Simulation summary

- HF-induced Ge–N bond rupture in the oxidized germanium nitride surface model GeF3-NH2 under aqueous conditions, 3 added explicit waters, c(etchant) = 1 mol/L, associative path instead of the lowest path located: r²SCAN-D4/SMD//B3LYP-D4 (remark: this method missed its lab check) overall free-energy barrier ΔG‡ (25 °C, largest climb from the reactants or any earlier minimum) 88.9 kJ/mol